Computed values

[hybrid DFT (HSE06)] NiSnF4 [P-1, #2]: calculated electronic band gap = 4.45 eV
[hybrid DFT (HSE06)] Ca2Cu2HfS5 [C2/m, #12]: calculated electronic band gap = 1.11 eV
[G0W0 with spin-orbit coupling] Cd2ZnTe3 [Cc]: calculated electronic band gap = 1.74 eV
[hybrid DFT (HSE06)] Ca4HgSe5 [R3m, #160]: calculated electronic band gap = 1.33 eV